Formula, Symmetry, Case, Functional, Remark, Result
wurtzite-structure Al0.83Sc0.17N with 8.33% of its cation sites occupied by Lu, -, "no applied stress, one SQS realization with cell contents Al36Sc8Lu4N48", HSE06, not checked against measurements, cell parameter a 3.239 Å; c 5.020 Å
"hydroxylated HfO2 (monoclinic) (-111), 2.3 terminal + 2.3 bridging OH/nm^2", -, "reaction O-Hf(C5H5)(NMe2)2* + O3 → O-Hf(C5H5)(NMe2)(NMeCH2-OOOH)* (oxidant's insertion; following O-H* + HfCp(NMe2)3 → O-Hf(C5H5)(NMe2)2* + HNMe2; the grafted Hf is bonded to two O of the surface), cell cross-section 1.31 nm² parallel to the surface", rev-vdW-DF2//r2SCAN+rVV10, not checked against measurements; a barrierless path may exist; a higher saddle may lie on the way; its electronic state is in doubt; one determinant describes ozone poorly, apparent barrier referenced to separated reactants -0.07 eV; reverse barrier 1.83 eV
melt-quenched amorphous InGaZnO4 (quench rate 3 K/ps), -, "Ga atom (bonded to 4 O; 2.28 Å from the defect) at interstitial H (charge -1; as a hydroxyl; nearest metals Ga at 2.3 Å, Ga at 2.5 Å, In at 2.7 Å, In at 2.9 Å and Ga at 2.9 Å)", r2SCAN, "such values missed their lab check; a learned potential made the glass; it may ionize in a larger cell; metals trap two of the electrons, and in HSE06 such forms are almost never as stable as charge +1; includes a lasting rearrangement of the glass", ⁷¹Ga C_Q -21.0 MHz; electric-field-gradient (EFG) asymmetry η 0.74
alpha-quartz SiO2, P3221, "P on Si's site next to interstitial H, charge +1, spin 1/2, about C1 symmetry, nucleus: O with 2 Si at 1.62 Å, 3.22 Å from the atom with the most spin", HSE06, this charge is never the stable one, isotropic ¹⁷O HFCC -8.12 MHz; ¹⁷O dipolar hyperfine coupling T (A∥ = a_iso + 2T) -1.84 MHz; e²qQ/h for ¹⁷O -5.27 MHz; EFG asymmetry (V_xx − V_yy)/V_zz 0.31; spin density integrated over the atom's Voronoi cell 0.017 electrons; s-projected spin magnetization within the atom's PAW sphere 0.001 electrons